{"formula": "low-density amorphous InGaZnO4 (5.24 g/cm³)", "case": "O atom (bonded to 2 In and 2 Zn; 3.83 Å from the defect) at an O vacancy (charge +2; the missing O was bonded to 1 In, 1 Ga and 1 Zn; nearest metals Zn at 2.2 Å, Ga at 3.0 Å, Zn at 3.4 Å, In at 3.4 Å and Zn at 3.4 Å)", "xc": "HSE06 on r²SCAN geometries", "remark": "such values missed their lab check; a learned potential made the glass; the structure isn't a minimum in HSE06; includes a lasting rearrangement of the glass", "NQCC C_Q for ¹⁷O [MHz]": 2.53}